Computed values

Q: What does PBEsol give for orthorhombic La2AgPd5S8 (space group Pmmm, no. 47)?
A: The shear modulus is 32 GPa and the Young's modulus is 87 GPa.

Task: estimate the r2SCAN result for cubic CoNi2Zn (space group Fm-3m, no. 225).
Answer: shear modulus 49.2 GPa and Young's modulus 136 GPa

Task: estimate the PBEsol result for tetragonal ordered CuSe0.5S0.5 (space group I-42d, no. 122).
Answer: shear modulus 13 GPa and Young's modulus 36 GPa

Q: What does r2SCAN give for monoclinic ZnB2O4 (space group C2/c, no. 15)?
A: The shear modulus is 69 GPa and the Young's modulus is 176 GPa.

Q: What does r2SCAN give for LaTa2O5N (space group Pnma)?
A: The shear modulus is 90 GPa and the Young's modulus is 231 GPa.

Task: estimate the r2SCAN result for PbAs2O6 (space group P-31m).
Answer: shear modulus 62 GPa and Young's modulus 160 GPa

Task: estimate the r2SCAN result for rhombohedral LuScIn4O4 (space group R-3m, no. 166).
Answer: shear modulus 22 GPa and Young's modulus 59 GPa

Q: What does r2SCAN give for Rb4Sr2Ta3NbO14 (space group Amm2)?
A: The shear modulus is 53 GPa and the Young's modulus is 133 GPa.

Task: estimate the r2SCAN+rVV10 result for tetragonal Hg3Zn3Se4S2 (space group I-42d, no. 122).
Answer: shear modulus 21 GPa and Young's modulus 56 GPa

Q: What does PBEsol give for cubic Ir2ZnGe (space group Fm-3m, no. 225)?
A: The shear modulus is 65 GPa and the Young's modulus is 178 GPa.

Q: What does r2SCAN give for tetragonal CuRhVO6 (space group P-421m, no. 113)?
A: The shear modulus is 76 GPa and the Young's modulus is 204 GPa.

Q: What does r2SCAN give for monoclinic InSi18As6 (space group C2/m, no. 12)?
A: The shear modulus is 20 GPa and the Young's modulus is 51 GPa.